DFT results

Ba2PbTiO6 (barium lead titanium oxide) (Fm-3m, no. 225), +1% biaxial strain in the (001) plane by HSE06 => calculated smallest valence-to-conduction band gap at the same k-point 2.853 eV